LaLuO3 (Pnma), (001) surface plane, thickness t = 11.6 Å
functional: PBE
mean distance to the nearest neighbour: 2.212 Å
distance between the film's outermost nuclei: 10.32 Å
shortest distance between two atoms: 2.080 Å

ferroelectric NaNO2, (100) surface plane, thickness t = 3.5 Å
functional: r2SCAN
mean distance to the nearest neighbour: 1.520 Å
distance between the film's outermost nuclei: 1.909 Å
shortest distance between two atoms: 1.264 Å

bcc Fe (Im-3m), (110) surface, 10.0 Å film
functional: PBE
mean distance to the nearest neighbour: 2.459 Å
distance between the film's outermost nuclei: 8.045 Å
shortest distance between two atoms: 2.459 Å

AlGa2PAs2 (Imm2), (100) surface plane, thickness t = 4.0 Å
functional: PBE
mean distance to the nearest neighbour: 2.361 Å
distance between the film's outermost nuclei: 2.590 Å
shortest distance between two atoms: 2.308 Å

CaMgGe2Si2 (R3m), (11-20) surface plane, thickness t = 7.7 Å
functional: PBEsol
mean distance to the nearest neighbour: 2.550 Å
distance between the film's outermost nuclei: 6.921 Å
shortest distance between two atoms: 2.316 Å

VTaO4 (Cmmm), (100) surface plane, thickness t = 9.8 Å
functional: PBEsol
mean distance to the nearest neighbour: 1.916 Å
distance between the film's outermost nuclei: 8.904 Å
shortest distance between two atoms: 1.788 Å

Ga4AlN5 (I-4), (100) surface plane, thickness t = 14.1 Å
functional: PBEsol
mean distance to the nearest neighbour: 1.892 Å
distance between the film's outermost nuclei: 13.59 Å
shortest distance between two atoms: 1.802 Å

Cd2SeTe (P3m1), (11-20) surface, 4.4 Å film
functional: LDA
mean distance to the nearest neighbour: 2.583 Å
distance between the film's outermost nuclei: 2.961 Å
shortest distance between two atoms: 2.534 Å

In2AlAs3 (P3m1), (11-20) surface plane, thickness t = 6.3 Å
functional: PBEsol
mean distance to the nearest neighbour: 2.537 Å
distance between the film's outermost nuclei: 4.856 Å
shortest distance between two atoms: 2.429 Å

Hg4S2SeTe (Cm), (010) surface plane, thickness t = 4.3 Å
functional: PBEsol
mean distance to the nearest neighbour: 2.523 Å
distance between the film's outermost nuclei: 3.194 Å
shortest distance between two atoms: 2.461 Å

rocksalt TiC, (110) surface plane, thickness t = 10.7 Å
functional: PBE
mean distance to the nearest neighbour: 2.120 Å
distance between the film's outermost nuclei: 9.197 Å
shortest distance between two atoms: 2.035 Å

HfTiB2 (Pmn21), (100) surface, 4.7 Å film
functional: PBEsol
mean distance to the nearest neighbour: 2.058 Å
distance between the film's outermost nuclei: 3.328 Å
shortest distance between two atoms: 1.747 Å